Computed values

According to PBEsol on r2SCAN+rVV10 geometries, a shorted capacitor of wurtzite Al0.67Sc0.33N (0001) between Hf(0001) electrodes (8 cation planes thick, ordered alloy with zigzag chains of the rarer cation, hcp Hf strained to fit the film, single domain) (remark: the same calculation in HSE06 missed its lab check; an interface reacted; a band edge is near the Fermi level in r2SCAN+rVV10, so carriers may spill into the film) has an electron barrier Φe at the interface with negative bound polarization charge of -0.02 eV, an n-type SBH (polarization into the interface) of 0.65 eV, a Schottky barrier for holes ΦBp (P away from the contact) of 2.73 eV and a Φp (P pointing toward the interface) of 2.05 eV.
At the DFT-r2SCAN level, an In atom (bonded to 5 O; 3.44 Å from the defect) at interstitial H (charge -1; as H on metal; nearest metals Ga at 1.6 Å, Ga at 2.0 Å, Ga at 2.8 Å, Zn at 3.3 Å and In at 3.4 Å) in amorphous InGaZnO4 of low density (4.75 g/cm³) (remark: such values missed their lab check, which had only other elements; a learned potential made the glass; usually not the lowest form at this charge) shows a ¹¹⁵In quadrupole coupling C_Q (eQV_zz/h) of 263 MHz and a η (EFG) of 0.43.
At the DFT-r2SCAN level, Se on O's site in monoclinic HfO2 (P21/c) (on the O site with 3 Hf neighbours at a mean 2.08 Å, net spin 1 μB at charge +1 and 0 μB at charge 0) (remark: it has rearranged away from the named sites; one charge is never the lowest (negative U)) shows a generalised configuration coordinate offset ΔQ between the +1 and 0 charge states of 3.02 amu^½ Å and a peak atomic displacement for the +1/0 charge-state pair of 0.24 angstrom.
At the r2SCAN+rVV10 level, the reaction C3H8(g) → CH(CH3)2* + H* (dissociative adsorption) at two neighbouring atoms of a step's edge (bare Si and bare Si) on otherwise hydrogen-covered (000-1) face of 4H-SiC with bilayer steps (2.62 nm² cell) (remark: not checked against measurements; a structure isn't fully relaxed; its electronic state is in doubt) shows a ΔE_ads before reaction (negative if bound) of -0.31 eV and an overall reaction energy, from the separated reactants to the product of -2.43 eV.
According to ωB97X-D3(BJ), gaseous IrCp(CO)(NCMe)⁻ (doublet, in loosely held pieces, anion of: (acetonitrile)(carbonyl)(cyclopentadienyl)iridium) has a zero-point vibrational energy of 3.728 eV.
At the r2SCAN+rVV10 level, H atom adsorbed on bare Cu2O(111) (coverage 0.81 per nm²) (remark: distant slab atoms move, so it may depend on the cell's size; the surface is metastable, as it has a lower form) shows a net Bader charge of the adsorbate of -0.26 e, a vacuum energy level shift on adsorption of 0.06 eV and a size of the Hirshfeld-partitioned spin moment on the adsorbed species of 0.05 Bohr magnetons.
According to LAK on r2SCAN geometries, an O atom (bonded to 3 In and 1 Zn; 3.55 Å from the defect) at an O vacancy (charge +2; the missing O was bonded to 2 In and 2 Ga; nearest metals Ga at 2.2 Å, In at 2.3 Å, In at 2.5 Å, Ga at 2.8 Å and Zn at 3.3 Å) in amorphous In-Ga-Zn-O (In:Ga:Zn = 4:1:1) (remark: such values missed their lab check; a learned potential made the glass; includes a lasting rearrangement of the glass) has a ¹⁷O C_Q of 2.92 MHz.
According to rev-vdW-DF2, atomic H adsorbed on Si-terminated tetragonal MoSi2(112) precovered with 4.8 Si per nm² (1.24 nm² cell) (remark: this method missed its lab check on clean surfaces) has a H2(g)-referenced formation energy of -0.51 eV and a shift in adsorption energy vs. the clean surface (positive if weaker) of 0.02 eV.
According to transition-state theory on rev-vdW-DF2//r2SCAN+rVV10, the reaction PH3(g) → PH2* + H* (dissociative adsorption) at facing atoms of two dimer rows (bare Si and bare Si) on bare Si(001)-2×1 surface (2.36 nm² cell) (remark: r2SCAN+rVV10 missed its lab check on barriers; a state with two lone dangling bonds may have a lower, spin-polarized form) has a log₁₀ of the first-order rate constant for reaction from the adsorbed state, in s⁻¹, at 400 °C of 10.8, a log₁₀ of the first-order rate constant for reaction from the adsorbed state, in s⁻¹, at 600 °C of 11.2, a log₁₀ of the first-order rate constant for reaction from the adsorbed state, in s⁻¹, at 800 °C of 11.5 and a log₁₀ of the first-order rate constant for reaction from the adsorbed state, in s⁻¹, at 1000 °C of 11.7.
At the transition-state theory on r2SCAN+rVV10 level, the reaction O-H* + Al(iBu)3 → O-Al(iBu)2* + isobutane (Al(iBu)3 = triisobutylaluminium) on amorphous SiO2 with 4.1 OH per nm² (1.45 nm² cell, gas at 10 Pa) (remark: this method missed its lab check on sticking probabilities; one patch of a glass that a learned potential made; the adsorbed and transition states count from slightly different forms of the surface; the reference surface relaxed to a lower form; the slab has a lower form) shows an Arrhenius activation energy of the surface reaction starting from the adsorbed state at 250 °C of 0.28 eV, a log10 A (s⁻¹), reaction from the adsorbed state, 250 °C of 11.7 and a log10(k/s⁻¹) from the adsorbed state at 250 °C of 9.1.
According to r2SCAN + Boltzmann transport with a constant relaxation time, LiSn (P2/m, no. 10) (r2SCAN structure, axes b < a < c) (remark: this method missed its lab check on Hall coefficients for a constant mean free path; so anisotropic that a polycrystal's value can lie far from the mean) has a direction-averaged initial slope dρ_H/dB of the ordinary Hall resistivity at 295 K (negative if electron-like) of 0.642 ×10⁻¹⁰ m³/C.
At the r2SCAN-D4//ωB97X-D3(BJ) level, gaseous Mo(NtBu)2Br2 (name: dibromobis(tert-butylimido)molybdenum) (remark: not checked against measurements) shows a vertical IP of 8.32 eV, an adiabatic ionisation energy of 7.76 eV, an EA_vert of 0.92 eV, an adiabatic electron affinity (AEA) of 1.64 eV and an anion vertical electron detachment energy (VEDE) of 2.00 eV.
At the r2SCAN+rVV10 level, rock-salt-structured MgO with Mg-site Sr substitution (2 in 16 f.u.) (one quasi-random cell, stress-free, space group Fmmm, pseudocubic axes a ≤ b ≤ c) (remark: this method missed its lab check) shows a soft-mode frequency along the a axis of 149 1/cm, a wavenumber of the soft transverse optical phonon polarised along b of 149 1/cm, a soft-mode frequency along the c axis of 136 1/cm, a relative contribution of the soft mode to the lattice dielectric constant along a of 0.24, a relative contribution of the soft mode to the lattice dielectric constant along b of 0.24 and a fractional soft-mode contribution to ε_ion along c of 0.54.
According to optB88-vdW//PBE0-D3(BJ), the gas-phase reaction CH3N(CH3)CH2CHNCH3 → HN(CH3)2 + CH2CHNCH2 (remark: the same calculation in ωB97M-V missed its lab check on main-group barriers) has a ΔH‡ at 298 K for one step of 265.7 kJ/mol.
According to DFT-PBEsol, barium-doped tetragonal Hf0.5Zr0.5O2 (space group P42/nmc) with Ba on 3.12% of its cation sites and compensating vacancies on 1.56% of its O sites (stress-free, one quasi-random Zr16Hf15BaO63 cell) (remark: not checked against measurements; the tetragonal cell is distorted, and is tetragonal only on average) has a shortest cell edge in the pseudocubic setting of 5.103 angstrom, a bpc (apc ≤ bpc ≤ cpc) of 5.103 angstrom and a largest pseudocubic lattice parameter of 5.142 angstrom.
According to r2SCAN-D4//ωB97X-D3(BJ), the gas-phase dissociative ionization e⁻ + SeH(NMe2) → SeH⁺ + NMe2 + 2 e⁻ (remark: not checked against measurements) has a thermodynamic energy threshold E_thr at 0 K of 11.63 eV.
At the HSE06 on r2SCAN geometries level, an O atom (neighbours Ga at 1.87 Å (which has 4 O), In at 2.17 Å (5 O), In at 2.21 Å (6 O); 2.96 Å from the defect) at an O vacancy (charge 0; the missing O was bonded to 1 In, 1 Ga and 2 Zn; nearest metals Ga at 1.7 Å, Zn at 1.8 Å, Zn at 1.9 Å, In at 2.6 Å and Ga at 3.3 Å) in amorphous In-Ga-Zn oxide (In:Ga:Zn = 3:1:2) (remark: such values missed their lab check; a learned potential made the glass) shows a ¹⁷O C_Q of 4.04 MHz and a η (EFG) of 0.40.
At the DFT-HSE06 level, ZrO2:Ge (3.12 cat%) in the monoclinic P21/c phase (stress-free, one quasi-random Zr31GeO64 cell) (remark: not checked against measurements) shows a ⟨ε∞⟩ of 4.50.
According to rev-vdW-DF2, solid Ni(C12H28NP2STe)2 (C12H28NP2STe has SMILES CC(C)P(=S)(N=P([Te-])(C(C)C)C(C)C)C(C)C) (molecular crystal, space group P-1, 1 formula unit per primitive cell) has a mean Ni-S bond length of 2.210 angstrom, a mean Ni-Te bond length of 2.509 angstrom, a closest intermolecular C···H contact of 2.67 angstrom, a smallest intermolecular H–H separation of 2.22 angstrom and a closest intermolecular S···H contact of 2.96 angstrom.
At the HSE06 + Boltzmann transport with a constant mean free path level, Pt2B (P63/mmc, no. 194) (r2SCAN structure) (remark: the same calculation in r2SCAN missed its lab check; the lattice has imaginary phonons at 295 K in one or more functionals) shows an apparent carrier density 1/(e·abs(⟨RH⟩)) at 295 K of 5.51 ×10²² cm⁻³ and a ratio of Hall mobility to mean free path (in nm) at 295 K of 1.28 cm2/V·s.
At the DFT-PBEsol level, (Zn, Ti)-codoped w-Al0.67Sc0.33N with Zn on 8.33% and Ti on 8.33% of cation sites (stress-free, one quasi-random Al24Sc16Ti4Zn4N48 cell, single domain) (remark: the same calculation in r2SCAN+rVV10 missed its lab check; uncertain, as one strain is very soft; functionals disagree widely) shows a piezoelectric strain coefficient d33 of 82.1 pm/V.
At the harmonic transition-state theory on optB88-vdW//rev-vdW-DF2 level, the reaction NbCp(CO)4* → Nb(CO)4* + (Cp)* on Si-terminated NbSi2(10-12) (remark: the same calculation in rev-vdW-DF2 missed its lab check on barriers; the surface itself rearranges; the barrier may be far too high, as the path may not begin at the reactant's lowest pose) shows a log10 of the backward rate constant in site⁻¹ s⁻¹ at 300 °C and unit coverages of -2.0.
According to a mean-field microkinetic model on RPBE//rev-vdW-DF2 (worse than guessing on published processes), thermal ALD of RhAl on Al/Rh-terminated RhAl(110) from Rh(CH2CHCH2)(CO)2, then Al(N(CH3)2)3, then H2 (doses: 10 Pa for 2 s then 100 Pa for 10 s then 100 Pa for 10 s, with 5 s purges) (remark: this model missed its lab check; the model has no sink for the precursor's carbon, so any that stays limits growth; no sign that the precursor is stable) has an upper edge of the ALD window within the scanned range of 50 to 400 °C of 400 °C.
At the optB88-vdW//rev-vdW-DF2 level, BH3* dissociation into BH2* + H* on the Rh(111) surface at an acac coverage of 1.3 nm⁻² (1.57 nm² cell, acac: acetylacetonate) (remark: the same calculation in rev-vdW-DF2 missed its lab check on clean surfaces' barriers; the clean surface's cell may differ in width) shows a TS energy shift, covered minus clean surface, gas-referenced of -0.01 eV.